{"compound": "HfZrO4", "space_group": "Pc", "system": "aluminum–nitrogen complex (Al_Hf–N_O), polar orthorhombic phase, Hf and Zr in alternate (001) planes, charge -1, spin 1/2, on the O site with 2 Hf and 1 Zr at a mean 2.11 Å, about C1 symmetry, nucleus: O with 1 Al at 1.99 Å, 1 Hf at 2.01 Å and 1 Zr at 2.14 Å, 2.64 Å from the atom with the most spin", "method": "DD-PBE0 on HSE06 geometries", "remark": "this charge is never the stable one", "¹⁷O hyperfine coupling (Axx + Ayy + Azz)/3 [MHz]": -7.83, "electron–nuclear dipolar coupling constant T for ¹⁷O (A∥ = A_iso + 2T) [MHz]": -4.41, "local spin population from Voronoi analysis [electrons]": 0.025}
{"compound": "HfSSe on HfSe2 with the S plane at the interface (S-Hf-Se upward), AbC CbA stacking", "system": "bottom-up stacking notation, uppercase anions, strained into a commensurate 1×1 cell", "method": "HSE06-D3(BJ) on r²SCAN+rVV10 geometries", "remark": "not checked against measurements", "dipole potential step (upper vacuum relative to lower vacuum) [mV]": -52.6}